{"compound": "gaseous PMe2Ph⁺", "system": "doublet, cation of: dimethyl(phenyl)phosphine", "method": "ωB97X-D3(BJ)", "Hirshfeld charge on the P atom [e]": 0.42, "Hirshfeld charge on each methyl ligand [e]": 0.15, "Hirshfeld charge on the phenyl ligand [e]": 0.28, "Hirshfeld spin population on the P atom": 0.61, "Hirshfeld spin population on each methyl ligand": 0.08, "Hirshfeld spin population on the phenyl ligand": 0.23}
{"compound": "gaseous PFBr", "system": "name: bromofluorophosphorus", "method": "ωB97X-D3(BJ)", "Hirshfeld charge on the P atom [e]": 0.20, "Hirshfeld charge on the F atom [e]": -0.13, "Hirshfeld charge on the Br atom [e]": -0.07, "Hirshfeld spin population on the P atom": 0.79, "Hirshfeld spin population on the F atom": 0.09, "Hirshfeld spin population on the Br atom": 0.12}
{"compound": "gaseous PH2Ph", "system": "name: phenylphosphine", "method": "ωB97X-D3(BJ)", "Hirshfeld charge on the P atom [e]": 0.06, "Hirshfeld charge on each lone H on the central P [e]": -0.01, "Hirshfeld charge on the phenyl ligand [e]": -0.04}
{"compound": "gaseous PH(OMe)⁺", "system": "singlet, cation of: hydrido(methoxo)phosphorus", "method": "ωB97X-D3(BJ)", "Hirshfeld charge on the P atom [e]": 0.68, "Hirshfeld charge on the lone H on the central P [e]": 0.07, "Hirshfeld charge on the methoxo ligand [e]": 0.26}